Crystal, Space group, Case, Method, Computed gap between filled and empty levels [eV]
CaSnO3, P21/c, "neutral Sn interstitial, 40-atom cell", DD-r2SCANH, 2.723